compound; case; theory; As 4p AO contribution to the excess-electron MO (optimized anion) [%]; Cl 3p AO contribution to the excess-electron MO (optimized anion) [%]; O 2p AO contribution to the excess-electron MO (optimized anion) [%]; excess-electron orbital RMS radius (optimised anion) [Å]
gaseous AsCl2(OtBu); name: (tert-butoxy)dichloroarsine; ωB97M-V//ωB97X-D3(BJ); 72; 18; 4; 1.9